First-principles data

| Formula | Case | Functional | Remark | Excess specific resistance relative to the clean boundary [fΩ m²] | Specific resistance (resistance × area) [fΩ m²] | Average electron reflection coefficient [%] | Conductance per area from the Landauer formula [×10¹⁵ S/m²] |
|---|---|---|---|---|---|---|---|
| C in the core of the Σ5 (001) CSL twist boundary in bcc Mo | interstitial solute, N/A = 1.01 nm⁻² | LAK + Landauer transport | the same calculation in r2SCAN missed its lab check on pure metals' clean boundaries; may not be converged | 0.040 | 1.23 | 59.6 | 0.4833 |
| Si at the Σ5 (210)[001] symmetric tilt grain boundary in fcc Cu | substituting for Cu, 1.17 solute atoms per nm² | LAK + Landauer transport | the same calculation in r2SCAN missed its lab check on pure metals' clean boundaries; may not be converged | 0.054 | 0.199 | 18.7 | 0.9386 |